Computed values

compound  system  theory  remark  result
a-Al2O3 with a surface OH coverage of 7.2 per nm²  reaction O-H* + Hf(NMe2)4 → O-Hf(NMe2)3* + HNMe2 (Hf(NMe2)4 = tetrakis(dimethylamido)hafnium) at a full inhibitor layer of ethanol (bound by EtOH + OH* → C2H5O* + H2O; 5.4 per nm²), less one molecule per cell,, 1.11 nm² supercell  HSE06-D3(BJ)//r²SCAN+rVV10  not checked against measurements; one patch of a glass that a learned potential made; the slab has a lower form  energy of the adsorbed products relative to the separated reactants -0.18 eV; ΔEr for non-interacting reactants going to non-interacting products 0.23 eV
fragmentation of adsorbed Mo(OH)Cl4 into MoCl4 and OH adspecies on Si-terminated t-MoSi2(112)  -  RPBE//rev-vdW-DF2  this method puts whole depositions too far uphill  surface reaction energy ΔE, each adsorbate in its own cell -0.45 eV
pristine Mo(110) surface  reaction WF4* → WF3* + F* (further dissociation; following WF6 → WF5* + F* and then WF5* → WF4* + F*; the grafted W is bonded to four Mo of the surface), 1.12 nm² surface cell  rev-vdW-DF2//r²SCAN+rVV10  not checked against measurements  net energy change on reaction, ΔE 0.26 eV; reaction energy to the product at the most stable site found -0.10 eV
reaction Al(C2H5)(acac)* → Al(acac)* + C2H5* on Al/Sc-terminated Al3Sc(111)  acac: acetylacetonate  rev-vdW-DF2  this method puts whole depositions too far uphill  surface reaction energy ΔE, each adsorbate in its own cell 0.40 eV
Ir(cyclo-C(CHCH3)CHCHCHCH)* → Ir* + cyclo-C(CHCH3)CHCHCHCH* on Ir(111)  -  optB88-vdW//rev-vdW-DF2  this method puts whole depositions too far uphill  surface reaction energy ΔE, each adsorbate in its own cell 0.04 eV
the reaction iPr-dad* → CH3CH(CH3)NCHCNCH(CH3)CH3* + H* on Si-terminated CoSi2(111)  iPr-dad: 1,4-diisopropyl-1,4-diazabutadiene  optB88-vdW//rev-vdW-DF2  not checked against measurements  surface reaction energy ΔE, each adsorbate in its own cell -0.10 eV
CH2CHC* -> CHCHC* + H* on IrSi(011) with Si termination, in the b < a < c setting  -  rev-vdW-DF2  not checked against measurements  surface reaction energy ΔE, each adsorbate in its own cell 0.21 eV
clean tungsten (110) surface  reaction HfCp2Me2 → Hf(C5H5)2Me* + Me* (HfCp2Me2 = bis(cyclopentadienyl)dimethylhafnium) at a full inhibitor layer of aniline (bound by aniline → C6H6N* + ½ H2; 2.0 per nm²), less one molecule per cell,, 1.48 nm² supercell  rev-vdW-DF2//r²SCAN+rVV10  not checked against measurements  energy of the adsorbed products relative to the separated reactants -0.93 eV
Si(100) (2×1) reconstructed surface with every dimer atom capped by one H  reaction PCl3 → PCl2* + Cl*, 1.18 nm² supercell  optB88-vdW//r²SCAN+rVV10  not checked against measurements  reaction energy from the separated reactants to the adsorbed products, with the surface annealed -1.06 eV
H-terminated Si(001)-(2×1) with one C atom in the nearest equivalent surface site not bonded to the reaction site  reaction H* + H* → H2(g) (recombinative desorption) at neighbouring atoms of two dimers in one row (Si-H and Si-H), 2.36 nm² surface cell  r²SCAN+rVV10  not checked against measurements  net reaction energy to the desorbed, separated products 2.28 eV; ΔE_rxn (adsorbed products, before desorption) 2.23 eV; desorption energy of the volatile product 0.05 eV
bare Ru(0001)  reaction AlMe3 → AlMe2* + Me* (AlMe3 = trimethylaluminium) at a full inhibitor layer of acetic acid (bound by AcOH → C2H3O2* + ½ H2; 7.6 per nm²), less one molecule per cell,, 1.57 nm² cell  r²SCAN+rVV10  not checked against measurements  energy of the adsorbed products relative to the separated reactants -1.65 eV
the reaction Ta(N(CH3)2)5(NH)* → Ta(N(CH3)2)4(NH)* + N(CH3)2* on N-terminated ε-TaN(10-11)  -  optB88-vdW//rev-vdW-DF2  this method puts whole depositions too far uphill  surface reaction energy ΔE, each adsorbate in its own cell -2.71 eV
the reaction Al(N(CH3)2)I* → Al(N(CH3)2)* + I* on Al-terminated γ-TiAl(110)  -  rev-vdW-DF2  this method puts whole depositions too far uphill  surface reaction energy ΔE, each adsorbate in its own cell 0.74 eV
CH2CHCH(a) → CHCHCH(a) + H(a) on NiAl(110)-Al/Ni  -  optB88-vdW//rev-vdW-DF2  not checked against measurements  surface reaction energy ΔE, each adsorbate in its own cell 0.07 eV
the reaction CH3CH2CH3* → CH3CH2CH2* + H* on Si-terminated MnP-type RhSi(011) (axes b < a < c)  -  rev-vdW-DF2  not checked against measurements  surface reaction energy ΔE, each adsorbate in its own cell -0.29 eV
Br loss from SiBr3I* to give SiBr2I* and Br* on the Si-terminated (210) facet of TiSi (axis convention b < c < a)  -  r²SCAN+rVV10//rev-vdW-DF2  not checked against measurements  surface reaction energy ΔE, each adsorbate in its own cell -1.90 eV
reaction Ni(cyclo[CCHCHCHCH])* → Ni* + cyclo[CCHCHCHCH]* on Ni-terminated δ-Ni2Si(100) (axes b < a < c)  -  RPBE//rev-vdW-DF2  this method puts whole depositions too far uphill  surface reaction energy ΔE, each adsorbate in its own cell 0.25 eV
*Al(CH3O)Cl2 → *AlCl2 + *CH3O on the Al-terminated (110) facet of Al3Ta  -  rev-vdW-DF2  this method puts whole depositions too far uphill  surface reaction energy ΔE, each adsorbate in its own cell 0.80 eV
clean Si(001)-2×1, strained by +1.5% in its plane  reaction P (adatom) + Si (top layer) → P (top layer) + Si (adatom) (an adatom's exchange into the top layer), 2.44 nm² cell  RPBE//r²SCAN+rVV10  not checked against measurements; a bare dimer is flat rather than buckled in some state; on this stretched face a flat dimer may be lower  net energy change on reaction, ΔE 0.64 eV; reaction energy to the product at the most stable site found 0.08 eV
a-Ta2O5 with a surface OH coverage of 4.7 per nm²  reaction O-H* + Ru(EtCp)2 → O-Ru(EtCp)* + EtCpH (Ru(EtCp)2 = bis(ethylcyclopentadienyl)ruthenium) at a full inhibitor layer of trimethoxy(propyl)silane (bound by Si(nPr)(OMe)3 + H* → SiC5H13O2* + CH4O; 1.6 per nm²), less one molecule per cell,, 1.27 nm² supercell  HSE06-D3(BJ)//r²SCAN+rVV10  not checked against measurements; one patch of a glass that a learned potential made; the slab has a lower form  energy of the adsorbed products relative to the separated reactants -0.33 eV; ΔEr for non-interacting reactants going to non-interacting products 1.54 eV
a-HfO2 with a surface OH coverage of 6.7 per nm²  reaction O-H* + HfCp2Me2 → O-Hf(C5H5)Me2* + CpH (HfCp2Me2 = bis(cyclopentadienyl)dimethylhafnium) at a full inhibitor layer of butanethiol (bound by BuSH + OH* → C4H9S* + H2O; 3.3 per nm²), 1.19 nm² supercell  optB88-vdW//r²SCAN+rVV10  not checked against measurements; a surface atom is drawn up, over an unknown barrier; one patch of a glass that a learned potential made; the separated products may be too high  ΔEr for non-interacting reactants going to non-interacting products 0.57 eV
cleavage of fluorine from surface-bound AlF3, with AlF2 and F both staying adsorbed, on RuAl(100) terminated by aluminum  -  rev-vdW-DF2  this method puts whole depositions too far uphill  surface reaction energy ΔE, each adsorbate in its own cell 0.65 eV
(110) surface of tantalum carrying 4.9 Cl per nm² on the terrace  etch step *TaCl4 + *Cl → TaCl5(g) (the Ta is an adatom, and takes Cl from the terrace), 1.23 nm² surface cell  rev-vdW-DF2//r²SCAN+rVV10  not checked against measurements; its electronic state is in doubt  ΔE_rxn with the product adsorbed in its lowest-energy form found 0.89 eV; ΔE_des of the volatile product from its most stable adsorbed configuration located 3.73 eV
bare Si(001)-(2×1) surface, biaxial strain +1.5%  reaction Ga (second layer) + Si (top layer) → Ga (top layer) + Si (second layer) (direct exchange between the top two layers; the two bonded atoms swap places directly, with no adatom or vacancy to help), 2.44 nm² surface cell  RPBE//r²SCAN+rVV10  not checked against measurements; a bare dimer is flat rather than buckled in some state; on this stretched face a flat dimer may be lower  net energy change on reaction, ΔE -0.44 eV; reaction energy to the product at the most stable site found -0.58 eV
pristine TiN(100)  reaction WF6 → WF5* + F* at a full inhibitor layer of acetic acid (bound by AcOH → C2H3O2* + ½ H2; 5.6 per nm²), 1.78 nm² supercell  rev-vdW-DF2//r²SCAN+rVV10  not checked against measurements; other bonds change too; the inhibitors move aside, over an unknown barrier  energy of the adsorbed products relative to the separated reactants -0.44 eV
otherwise unpassivated Si(001)-(2×1)  reaction SiH2* → SiH* + H* (decomposition of an adsorbed fragment; the group's H moves to a surface Si atom that is bonded to its site) bridging neighbouring atoms of two dimers in one row (Ge and Ge), 2.36 nm² surface cell  HSE06-D3(BJ)//r²SCAN+rVV10  not checked against measurements; a state with two lone dangling bonds may have a lower, spin-polarized form  net energy change on reaction, ΔE 0.22 eV
clean copper (111) surface  reaction C5H7O2* + H2O → Hacac + OH* at a full inhibitor layer of acetylacetone (enol) (bound by Hacac → C5H7O2* + ½ H2; 2.7 per nm²), 1.48 nm² supercell  r²SCAN+rVV10  this method missed its lab check on layers' densities and losses  ΔEr for non-interacting reactants going to non-interacting products 0.63 eV
the reaction Al(N(CH3)2)(acac)* → Al(N(CH3)2)* + acac* on Al/Co-terminated CoAl(110)  acac: acetylacetonate  RPBE//rev-vdW-DF2  this method puts whole depositions too far uphill  surface reaction energy ΔE, each adsorbate in its own cell 1.10 eV
CH3C(O)CHC(CH2)O(a) → CH3CCHC(CH2)O(a) + O(a) on CoSi(100)-Co/Si  -  optB88-vdW//rev-vdW-DF2  not checked against measurements  surface reaction energy ΔE, each adsorbate in its own cell 0.05 eV
CH3C(C)CH* dissociation to CH3C(C)C* + H* at the (111) surface of rhodium  -  rev-vdW-DF2  not checked against measurements  surface reaction energy ΔE, each adsorbate in its own cell 0.20 eV
*CH2OH → *CH2 + *OH on the Si-terminated (10-12) facet of TaSi2  -  RPBE//rev-vdW-DF2  not checked against measurements; the surface itself rearranges  surface reaction energy ΔE, each adsorbate in its own cell -1.09 eV
reaction Al(CH3CH(CH2)CH3)2(dmap)* → Al(CH3CH(CH2)CH3)2* + dmap* on Al-terminated θ-CuAl2(001)  dmap: 1-dimethylamino-2-propoxide  RPBE//rev-vdW-DF2  this method puts whole depositions too far uphill  surface reaction energy ΔE, each adsorbate in its own cell -0.22 eV